Simulation summary

| Crystal | Space group | measured | Functional | Remark | Result |
|---|---|---|---|---|---|
| ScTi2N3 | No. 164 | - | DFT-r2SCAN | - | formation energy from the elements -2.02 eV atom⁻¹ |
| TiTa4N6(20-23) surface | No. 182 | - | DFT-r2SCAN | - | surface energy 2.50 J m⁻² |
| LuYGaSbO7 | No. 15 | - | HSE06, with r²SCAN's spin-orbit correction | - | calculated photodiode band gap 4.81 eV |
| hexagonal Ti5Si3(10-11) surface | - | Ti5Si3 (P63/mcm): work function = 3.71 eV | DFT-r2SCAN | - | work function Φ 3.55 eV |
| ZnIn2O2F4 | No. 136 | - | r²SCAN+rVV10 | - | net spin moment 0.00 μB/atom |
| CsNaY3(O2)F9 | No. 38 | - | r²SCAN+rVV10 | - | formation energy from the elements -3.75 eV atom⁻¹ |
| CdTi2O5 | No. 63 | - | DFT-r2SCAN | without LO-TO splitting | highest Γ-point phonon frequency 791 1/cm |
| PtWO4 | No. 62 | - | r²SCAN+U | - | mass density 7.02 g/cc; decomposition energy (negative if stable) 172 meV per atom |